Within optB88-vdW//rev-vdW-DF2, Mo((CH3)3CN)2Cl2 adsorbed on Mo(110) (remark: the same calculation in rev-vdW-DF2 missed its lab check on binding energies; some starts fell apart, so it may be short-lived) is found to have a ΔG$_{ads}$ (harmonic approximation, 200 °C, 10 Pa) of -4.00 eV, a ΔG$_{ads}$ (harmonic approximation, 300 °C, 10 Pa) of -3.67 eV and a ΔG$_{ads}$ (harmonic approximation, 400 °C, 10 Pa) of -3.35 eV.